rhombohedral CoPt₂Cu [R3m] by PET-OMat-S (machine-learned potential) -> volume per atom 13.8 Å³ per atom